1. zinc-blende ZnS (F-43m, No. 216), +1% axial strain in the [110] direction: GGA-PBEsol (remark: doubtful) mean transverse strain -0.278 %
2. wurtzite aluminum nitride (P6_3mc, No. 186), -0.75% axial strain in the [11-20] direction: GGA-PBEsol mean transverse strain 0.190 %